Calculations on a polar o-phase (Pca21) Hf₀.₅Zr₀.₅O₂ (010) film with 6 layers of metal ions and vacuum on both sides (polar axis c, Hf and Zr in alternate planes, with 4 H2O taken up on each face per 27 Å² cell) with one-shot HSE06 on r2SCAN+rVV10 orbitals and geometries (remark: the same calculation in r2SCAN+rVV10 missed its lab check; the bare film is only metastable) yield an energy change from the bare film (per H2O taken up, negative if favorable) of -1.032 eV.